Simulation summary

According to DFT (r2SCAN), InSb2S4I (#12) has an optical dielectric constant of 10.02.
At the HSE06, on the structure from r²SCAN level, pyrochlore gadolinium hafnate shows an optical dielectric constant of 4.06.